DFT results

We ran DFT-PBE on TaBaRbSe4 in P21/m and found that its magnetization M is 0.0 μB per atom.